{"formula": "MgCdSe2", "sg": "P3m1", "xc": "HSE06@PBE", "calculated band gap [eV]": 2.34}